First-principles data

compound	method	calculated smallest direct band-gap energy E_g,dir [eV]
α-copper pyrovanadate	r²SCAN+U	1.45